Computed values

Si2CGe (C2), (100) surface, 12.0 Å film | PBEsol | E<sub>surf</sub>: 1.15 J/m^2
Co<sub>2</sub>PtNi<sub>3</sub>Al<sub>6</sub>, (100) film, about 12 Å thick ({102} on the underlying tetragonal axes), with Ir for the outermost Co | r2SCAN | DOS near E<sub>F</sub> (about ±0.2 eV): 0.350 states/eV per atom | DOS spin polarization near E<sub>F</sub>: 4.39 % | largest single-site spin moment (m<sub>max</sub>): 1.015 μB
trigonal VCo<sub>2</sub>NiSi<sub>5</sub> (#156) | r2SCAN+rVV10 | calculated E<sub>gap</sub>: 0.00 eV
monoclinic Pb<sub>2</sub>HgS<sub>3</sub> (#12) | r2SCAN+SOC (remark: doubtful) | hole effective mass m<sub>h</sub>* harmonically averaged over directions: 0.392 m₀
trigonal TaSi<sub>2</sub> (#153), Fe<sub>Ta</sub>, 1 in 9 | PBEsol | substitutional energy: 1.56 eV
trigonal CoAuCuSn<sub>3</sub> (10-10) (#164), 3.5 Å film | r2SCAN+rVV10 | E<sub>vac</sub> − E<sub>F</sub>: 4.57 eV
monoclinic CrRh<sub>2</sub>Te<sub>4</sub> (001) (#12), 17.8 Å film | LDA (remark: doubtful: it includes the strain energy of another functional's geometry) | E<sub>surf</sub>: 1.21 J/m^2
TiNb2Mo3 (Amm2) | r2SCAN+SOC | calculated E<sub>gap</sub>: 0.00 eV
La8Ni6CO15 (C2/m) | PBEsol+DMFT | largest screened d-shell local moment in the paramagnetic phase: 0.686 μB | largest instantaneous d-shell magnetic moment: 1.217 μB
Hf4ZrSTe9 (Cm), sheet, 2 layers | LDA | DOS near E<sub>F</sub> (about ±0.2 eV): 0.210 states/eV per atom
tetragonal Sc<sub>2</sub>IrO<sub>6</sub> (001) (#136), 4.7 Å film | MACE-MPA-0 (machine-learned potential) | E<sub>surf</sub>: 1.46 J/m^2
rhombohedral Pb<sub>2</sub>Sn<sub>2</sub>S<sub>3</sub>Se (10-10) (#166), 4.8 Å film | r2SCAN | E<sub>surf</sub>: 0.21 J/m^2
LaIrGe (P63/mmc) | HISS | calculated E<sub>gap</sub>: 0.00 eV [experimental value: LaIrGe (tI12 (LaPtSi), I41md): band gap = 0 eV (a metal, no gap)]
tetragonal Ni<sub>3</sub>In (100) (#139), 5.7 Å film | r2SCAN (remark: doubtful: the average over energy may be far from the value at the Fermi level itself, and can even change the other way) | DOS near E<sub>F</sub> (about ±0.2 eV): 1.441 states/eV per atom
orthorhombic Nb<sub>2</sub>V<sub>3</sub>Ru<sub>3</sub> (#65) | PET-OMat-S (machine-learned potential) | heat of formation: -0.22 eV per atom
orthorhombic Pd<sub>6</sub>AuZn<sub>2</sub> (010) (#69), 10.9 Å film | PBEsol | E<sub>surf</sub>: 1.84 J/m^2